{"compound": "rhombohedral Gd5Fe2B6", "space_group": "No. 166", "experimental value": "a = 5.424, c = 23.44 Å (298 K)", "method": "PBE+U", "lattice constant a [Å]": 5.443, "lattice constant c [Å]": 23.57}